HSE06 predicts that a nearest-neighbor Zn$_\text{Al}$–H$_\text{i}$ pair in α-Al$_2$O$_3$ (N↑ − N↓ equivalent to 1 μB at q = -1 and 0 μB at q = -2) (remark: one charge is never the lowest (negative U); the pair isn't bound at some charges; such energies were too low in their lab check) has a photon energy of vertical emission on electron capture at charge -1, if radiative of 0.77 eV, an optical ionization energy (vertical) for electron detrapping from charge -2 of 4.85 eV, an E$_{em}$ for hole capture at q = -2 (vertical, if radiative) of 3.26 eV and a vertical photoionisation energy for hole release from charge state -1 of 7.34 eV.

HSE06 predicts that a nearest-neighbor C$_\text{O}$–V$_\text{O}$ pair in monoclinic HfO$_2$ [P2$_1$/c] (4-fold Hf-coordinated O site (mean distance 2.20 Å) and 3-fold Hf-coordinated O site (mean distance 2.08 Å), total magnetic moment 1 μB for q = +3 and 0 μB for q = +2, metastable configuration for q = +3) (remark: it has rearranged away from the named sites; one charge is never the lowest (negative U); the host also self-traps holes; such energies were too low in their lab check) has an E$_{em}$ for hole capture at q = +2 (vertical, if radiative) of 0.99 eV and a vertical photoionisation energy for hole release from charge state +3 of 3.06 eV.

r2SCAN predicts that the point defect Ca$_\text{Sn}$ in cassiterite (SnO$_2$) (N↑ − N↓ equivalent to 1 μB at q = -1 and 0 μB at q = -2) (remark: such energies were too low in their lab check) has a photon energy of vertical emission on electron capture at charge -1, if radiative of 0.92 eV, an optical ionization energy (vertical) for electron detrapping from charge -2 of 1.60 eV, an E$_{em}$ for hole capture at q = -2 (vertical, if radiative) of 0.17 eV and a vertical photoionisation energy for hole release from charge state -1 of 0.86 eV.

HSE06 gives the point defect N$_\text{S}$ in zinc blende ZnS [F-43m] (N↑ − N↓ equivalent to 1 μB at q = 0 and 0 μB at q = -1) (remark: such energies were too low in their lab check) a photon energy of vertical emission on electron capture at charge 0, if radiative of 1.26 eV and a vertical photoionisation energy for hole release from charge state 0 of 2.12 eV.

r2SCAN gives the point defect Fe$_\text{Si}$ in 4H-SiC (at the h site of Si, total magnetic moment 3 μ_B for q = +1 and 4 μ_B for q = 0) (remark: the spin is unsure; a lower electronic state was found; such energies were too low in their lab check) a photon energy of vertical emission on electron capture at charge +1, if radiative of 1.89 eV, an optical ionization energy (vertical) for electron detrapping from charge 0 of 2.46 eV, an E$_{em}$ for hole capture at q = 0 (vertical, if radiative) of 0.15 eV and a vertical photoionisation energy for hole release from charge state +1 of 0.71 eV.

r2SCAN predicts that a vanadium dopant on a La site in hexagonal La$_2$O$_3$ (N↑ − N↓ equivalent to 2 μB at q = 0 and 3 μB at q = -1) (remark: the host also self-traps holes; such energies were too low in their lab check) has an E$_{em}$ for hole capture at q = -1 (vertical, if radiative) of 1.63 eV.

DD-r2SCAN predicts that a nearest-neighbor As$_\text{N}$–N$_\text{i}$ pair in α-GaN (N↑ − N↓ equivalent to 1 μB at q = 0 and 0 μB at q = -1) (remark: the pair isn't bound at some charges; such values missed their lab check) has a photon energy of vertical emission on electron capture at charge 0, if radiative of 0.13 eV, an optical ionization energy (vertical) for electron detrapping from charge -1 of 1.27 eV, an E$_{em}$ for hole capture at q = -1 (vertical, if radiative) of 2.42 eV and a vertical photoionisation energy for hole release from charge state 0 of 3.56 eV.

r2SCAN gives the point defect Cd$_\text{Si}$ in diamond cubic Si (N↑ − N↓ equivalent to 1 μB at q = -1 and 0 μB at q = -2) (remark: such energies were too low in their lab check) a photon energy of vertical emission on electron capture at charge -1, if radiative of 0.07 eV, an optical ionization energy (vertical) for electron detrapping from charge -2 of 0.20 eV, an E$_{em}$ for hole capture at q = -2 (vertical, if radiative) of 0.57 eV and a vertical photoionisation energy for hole release from charge state -1 of 0.70 eV.

HSE06 gives the point defect Cu$_\text{Zr}$ in monoclinic ZrO$_2$ [P2$_1$/c] (N↑ − N↓ equivalent to 3 μB at q = +2 and 2 μB at q = +1) (remark: the same atoms are lower as another defect; the spin is unsure; such energies were too low in their lab check) a photon energy of vertical emission on electron capture at charge +2, if radiative of 3.73 eV.

r2SCAN gives a nearest-neighbor W$_\text{Hf}$–H$_\text{i}$ pair in ordered Hf$_{0.5}$Zr$_{0.5}$O$_2$ [Pc] (net magnetization 2 μB (q = +1), 1 μB (q = 0), metastable geometry for q = 0) (remark: the host also self-traps holes; such energies were too low in their lab check) an E$_{em}$ for hole capture at q = 0 (vertical, if radiative) of 3.03 eV.

HISS gives the point defect W$_\text{i}$ in cubic GaAs (N↑ − N↓ equivalent to 1 μB at q = +1 and 0 μB at q = 0) (remark: such values missed their lab check) a photon energy of vertical emission on electron capture at charge +1, if radiative of 0.37 eV, an optical ionization energy (vertical) for electron detrapping from charge 0 of 0.74 eV, an E$_{em}$ for hole capture at q = 0 (vertical, if radiative) of 0.98 eV and a vertical photoionisation energy for hole release from charge state +1 of 1.35 eV.

HSE06 gives the point defect V$_\text{O}$ in wurtzite BeO (N↑ − N↓ equivalent to 0 μB at q = +2 and 1 μB at q = +1) (remark: such energies were too low in their lab check) a photon energy of vertical emission on electron capture at charge +2, if radiative of 3.49 eV, an optical ionization energy (vertical) for electron detrapping from charge +1 of 7.57 eV, an E$_{em}$ for hole capture at q = +1 (vertical, if radiative) of 1.99 eV and a vertical photoionisation energy for hole release from charge state +2 of 6.08 eV.

HSE06 gives Na on Ca's site in CaF2 [Fm-3m] (net spin 2 μB at charge +1 and 1 μB at charge 0) (remark: such energies were too low in their lab check) a photon energy of vertical emission on electron capture at charge +1, if radiative of 5.73 eV and a vertical photoionisation energy for hole release from charge state +1 of 3.71 eV.

HISS gives the point defect Cr$_\text{Ti}$ in anatase (TiO$_2$) (N↑ − N↓ equivalent to 2 μB at q = 0 and 3 μB at q = -1) (remark: the host also self-traps holes; such values missed their lab check) an E$_{em}$ for hole capture at q = -1 (vertical, if radiative) of 0.84 eV and a vertical photoionisation energy for hole release from charge state 0 of 3.26 eV.

HISS predicts that the point defect N$_\text{S}$ in 2H-MoS$_2$ [P6$_3$/mmc] (N↑ − N↓ equivalent to 1 μB at q = 0 and 0 μB at q = -1) (remark: such values missed their lab check) has a photon energy of vertical emission on electron capture at charge 0, if radiative of 1.02 eV, an optical ionization energy (vertical) for electron detrapping from charge -1 of 1.10 eV, an E$_{em}$ for hole capture at q = -1 (vertical, if radiative) of 0.23 eV and a vertical photoionisation energy for hole release from charge state 0 of 0.31 eV.

HSE06 gives the point defect O$_\text{i}$ in wurtzite AlN (net magnetization 1 μB (q = -1), 0 μB (q = -2), metastable geometry for q = -1) (remark: one charge is never the lowest (negative U); such energies were too low in their lab check) a photon energy of vertical emission on electron capture at charge -1, if radiative of 1.61 eV, an optical ionization energy (vertical) for electron detrapping from charge -2 of 4.20 eV, an E$_{em}$ for hole capture at q = -2 (vertical, if radiative) of 1.39 eV and a vertical photoionisation energy for hole release from charge state -1 of 3.99 eV.